DFT results

GdRu₂B₂ (space group Fddd, no. 70), (001) face, film 9.7 angstroms in thickness; r2SCAN meta-GGA (remark: doubtful: it includes the strain energy of another functional's geometry); γ_surf: 2.20 J/m²